{"compound": "cubic perovskite CdCsF3", "space_group": "Pm-3m", "system": "-2% equibiaxial strain in (001)", "method": "SevenNet-0 (machine-learned potential)", "energy relative to the unstrained cell [meV/atom]": 5.079, "mean in-plane stress, positive in tension [GPa]": -2.229}
{"compound": "Pd2GeSi", "space_group": "Pmn21", "system": "+1.5% equibiaxial strain in (001)", "method": "MACE-MPA-0 (machine-learned potential)", "energy relative to the unstrained cell [meV/atom]": 3.286, "mean in-plane stress, positive in tension [GPa]": 2.196}
{"compound": "Al4PSb3", "space_group": "P-4m2", "system": "[001], [110] shear strain component = +1.5%", "method": "GGA-PBEsol", "energy relative to the unstrained cell [meV/atom]": 0.744, "shear stress [GPa]": 0.592}
{"compound": "Ni3CoFe2Mn2", "space_group": "P4mm", "system": "+3% equibiaxial strain in (001)", "method": "PET-OMat-S (machine-learned potential)", "energy relative to the unstrained cell [meV/atom]": 5.507, "mean in-plane stress, positive in tension [GPa]": 1.085}
{"compound": "Ge4STe3", "space_group": "Pm", "system": "(001) plane strained biaxially by +2.25%, remaining dimensions unchanged", "method": "rev-vdW-DF2", "energy relative to the unstrained cell [meV/atom]": 8.253, "mean in-plane stress, positive in tension [GPa]": 2.074}
{"compound": "Ti7HfSi8", "space_group": "Pm", "system": "-1.6% [100] uniaxial strain", "method": "PET-MAD-S 1.6 (machine-learned potential)", "energy relative to the unstrained cell [meV/atom]": 3.331, "uniaxial stress, positive in tension [GPa]": -4.433}
{"compound": "GaInPAs", "space_group": "R3m", "system": "+3.6% equibiaxial strain in (0001)", "method": "r2SCAN meta-GGA", "energy relative to the unstrained cell [meV/atom]": 27.28, "mean in-plane stress, positive in tension [GPa]": 4.718}
{"compound": "BiBa4As", "space_group": "Cmcm", "system": "(100) plane strained biaxially by +2.25%, remaining dimensions unchanged", "method": "PET-OMAD-S (machine-learned potential)", "energy relative to the unstrained cell [meV/atom]": 8.029, "mean in-plane stress, positive in tension [GPa]": 1.357}
{"compound": "GaIn3P3As", "space_group": "Pmm2", "system": "-1.2% equibiaxial strain in (001)", "method": "GGA-PBEsol", "energy relative to the unstrained cell [meV/atom]": 2.280, "mean in-plane stress, positive in tension [GPa]": -1.171}
{"compound": "CsH2AsO4", "space_group": "P21/m", "system": "[100] axis strained by +1%, remaining dimensions unchanged", "method": "MACE-MPA-0 (machine-learned potential)", "energy relative to the unstrained cell [meV/atom]": 0.332, "uniaxial stress, positive in tension [GPa]": 0.633}
{"compound": "L12 Co3Ta", "system": "(111) plane strained biaxially by +3%, remaining dimensions unchanged", "method": "EAM (force field)", "energy relative to the unstrained cell [meV/atom]": 34.21, "mean in-plane stress, positive in tension [GPa]": 13.87}
{"compound": "SnAu2Ag", "space_group": "Pmm2", "system": "[010] axis strained by +3.6%, remaining dimensions unchanged", "method": "DFT-LDA", "remark": "doubtful: the k-mesh, or the interpolation on it, may be too coarse", "energy relative to the unstrained cell [meV/atom]": 11.88, "uniaxial stress, positive in tension [GPa]": 5.295}
{"compound": "MnTe", "space_group": "P63/mmc", "system": "+3% equibiaxial strain in (11-20)", "method": "MACE-MPA-0 (machine-learned potential)", "energy relative to the unstrained cell [meV/atom]": 6.765, "mean in-plane stress, positive in tension [GPa]": 1.528}
{"compound": "ZnMgO2", "space_group": "R-3m", "system": "-1.2% equibiaxial strain in (0001)", "method": "optB88-vdW", "energy relative to the unstrained cell [meV/atom]": 3.288, "mean in-plane stress, positive in tension [GPa]": -4.228}
{"compound": "SnHfSSe3", "space_group": "P3m1", "system": "(0001) plane strained biaxially by +3%, remaining dimensions unchanged", "method": "PET-OMAD-S+D3(BJ) (machine-learned potential)", "energy relative to the unstrained cell [meV/atom]": 17.45, "mean in-plane stress, positive in tension [GPa]": 3.932}
{"compound": "zinc blende CdSe", "system": "(111) plane strained biaxially by +1.5%, remaining dimensions unchanged", "method": "Stillinger-Weber (force field)", "energy relative to the unstrained cell [meV/atom]": 4.973, "mean in-plane stress, positive in tension [GPa]": 1.867}